Calculated properties

reaction of adsorbed NH3 with adsorbed F to give adsorbed NH2 and adsorbed HF on Mo(321) pre-covered with 7.2 F atoms per nm², 1.11 nm² surface supercell by harmonic transition-state theory on rev-vdW-DF2 (remark: this method missed its lab check on clean surfaces' barriers; an adsorbed state may be short-lived) → log10(k_rev/s⁻¹) at 300 °C, per site at unit coverages 9.9